Calculated properties

When Si at the Ga position ($\mathrm{Si_{Ga}}$) in gallium antimonide (GaSb) (in the q = +1 charge state) is calculated with PBEsol (partly with r²SCAN force constants) + T-matrix (remark: not checked against measurements; the defect's scattering is probably a little low; a charged defect's resonance can depend on the cell's size; the host's gap nearly or wholly closes in this functional), the lowest resonance frequency in phonon scattering from the phase shifts, including broad resonances is 2.4 THz.
When a Ta interstitial ($\mathrm{Ta_{i}}$) in gallium nitride (GaN) (in the q = +3 charge state) is calculated with PBEsol (partly with r²SCAN force constants) + T-matrix (remark: not checked against measurements; the defect's scattering is probably a little low; a charged defect's resonance can depend on the cell's size; rough, as a distortion around the defect is nearly unstable), the lowest resonance frequency in phonon scattering from the phase shifts, including broad resonances is 1.0 THz.
We ran PBEsol (partly with r²SCAN force constants) + T-matrix on H at the O position ($\mathrm{H_{O}}$) in c-indium oxide (in the q = +1 charge state) (remark: not checked against measurements; the defect's scattering is probably a little low; a charged defect's resonance can depend on the cell's size; rough, as an atom is too loosely held to be harmonic) and found that its lowest resonance frequency in phonon scattering from the phase shifts, including broad resonances is 2.0 THz.
We ran PBEsol (partly with r²SCAN force constants) + T-matrix on La on Zn's site in ZnInGaO4 (space group R3m) (ordered model, charge +1) (remark: not checked against measurements; the defect's scattering is probably a little low; a charged defect's resonance can depend on the cell's size; the real, disordered material conducts heat much less well) and found that its lowest resonance frequency in phonon scattering from the phase shifts, including broad resonances is 1.7 THz.
We ran HSE06 (partly with r²SCAN force constants) + T-matrix on P on Sn's site in rutile SnO2 (space group P42/mnm) (charge +1) (remark: not checked against measurements; the defect's scattering is probably a little low; a charged defect's resonance can depend on the cell's size) and found that its lowest resonance frequency in phonon scattering from the phase shifts, including broad resonances is 4.6 THz.
We ran r²SCAN + T-matrix on interstitial H in α-Al2O3 (space group R-3c) (charge +1) (remark: not checked against measurements; the defect's scattering is probably a little low; a charged defect's resonance can depend on the cell's size) and found that its lowest resonance frequency in phonon scattering from the phase shifts, including broad resonances is 9.1 THz.
We ran r²SCAN + T-matrix on Na at the Si position ($\mathrm{Na_{Si}}$) in 4H-silicon carbide (space group P6$_3$mc, #186) (4H polytype, quasicubic silicon site, -3 charge state) (remark: not checked against measurements; the defect's scattering is probably a little low; a charged defect's resonance can depend on the cell's size) and found that its lowest resonance frequency in phonon scattering from the phase shifts, including broad resonances is 6.1 THz.
We ran PBEsol (partly with r²SCAN force constants) + T-matrix on a H interstitial ($\mathrm{H_{i}}$) in silicon (Si) (in the q = -1 charge state) (remark: not checked against measurements; from a small supercell, whose images affect the defect strongly) and found that its lowest resonance frequency in phonon scattering from the phase shifts, including broad resonances is 2.9 THz.
When a Fe interstitial ($\mathrm{Fe_{i}}$) in carbon (C) (space group Fd$\bar{3}$m, #227) (uncharged, 2 unpaired e⁻) is calculated with PBEsol (partly with r²SCAN force constants) + T-matrix (remark: not checked against measurements; leaves out scattering by the defect's spin or reorientation; from a small supercell, whose images affect the defect strongly), the lowest resonance frequency in phonon scattering from the phase shifts, including broad resonances is 7.2 THz.
We ran PBEsol (partly with r²SCAN force constants) + T-matrix on Sr on Si's site in β-Si3N4 (space group P63/m) (charge -2, Sr relaxed off the site, like an interstitial beside a vacancy) (remark: not checked against measurements; the defect's scattering is probably a little low; a charged defect's resonance can depend on the cell's size; this method makes the pure crystal's conductivity far too high) and found that its lowest resonance frequency in phonon scattering from the phase shifts, including broad resonances is 2.6 THz.
When P at the O position ($\mathrm{P_{O}}$) in baddeleyite-type hafnium oxide (O_3c site, defect charge +5, P relaxed to an interstitial-like position next to the vacated site) is calculated with PBEsol (partly with r²SCAN force constants) + T-matrix (remark: not checked against measurements; the defect's scattering is probably a little low; a charged defect's resonance can depend on the cell's size; the host's anharmonic force constants fit less well than usual), the lowest resonance frequency in phonon scattering from the phase shifts, including broad resonances is 2.9 THz.
When Ti at the In position ($\mathrm{Ti_{In}}$) in indium arsenide (InAs) (in the q = +1 charge state) is calculated with HSE06 (partly with r²SCAN force constants) + T-matrix (remark: not checked against measurements; the defect's scattering is probably a little low; a charged defect's resonance can depend on the cell's size), the lowest resonance frequency in phonon scattering from the phase shifts, including broad resonances is 2.0 THz.
We ran PBEsol (partly with r²SCAN force constants) + T-matrix on a B interstitial ($\mathrm{B_{i}}$) in germanium (Ge) (in the q = +1 charge state) (remark: not checked against measurements; from a small supercell, whose images affect the defect strongly; the host's gap nearly or wholly closes in this functional; the force constants are rough) and found that its lowest resonance frequency in phonon scattering from the phase shifts, including broad resonances is 3.2 THz.
When W at the Al position ($\mathrm{W_{Al}}$) in aluminum arsenide (AlAs) (net charge: +1, number of unpaired electrons: 2) is calculated with HSE06 (partly with r²SCAN force constants) + T-matrix (remark: not checked against measurements; the defect's scattering is probably a little low; a charged defect's resonance can depend on the cell's size; leaves out scattering by the defect's spin or reorientation), the lowest resonance frequency in phonon scattering from the phase shifts, including broad resonances is 2.0 THz.
When F at the P position ($\mathrm{F_{P}}$) in gallium phosphide (GaP) (neutral, F relaxed off-center, resembling a vacancy-interstitial pair) is calculated with PBEsol (partly with r²SCAN force constants) + T-matrix (remark: not checked against measurements; rough, as an atom is too loosely held to be harmonic), the lowest resonance frequency in phonon scattering from the phase shifts, including broad resonances is 2.0 THz.
We ran HSE06 (partly with r²SCAN force constants) + T-matrix on Fe on Al's site in wurtzite AlN (space group P63mc) (neutral, 5 unpaired electrons) (remark: not checked against measurements; leaves out scattering by the defect's spin or reorientation) and found that its lowest resonance frequency in phonon scattering from the phase shifts, including broad resonances is 6.1 THz.